[r2SCAN] an SnS-type monolayer of PbSnSe2 (Sn and Se above, Pb and Se below), uniform polarization reversal at fixed lattice (remark: not checked against measurements): polarisation switching barrier = 27.07 meV per 4-atom cell
[HSE06 on r2SCAN+rVV10 geometries] an SnS-type monolayer of Si2SeTe (Si and Se above, Si and Te below), uniform polarization reversal at fixed lattice (remark: not checked against measurements; not at this method's own saddle): polarisation switching barrier = 377.03 meV per 4-atom cell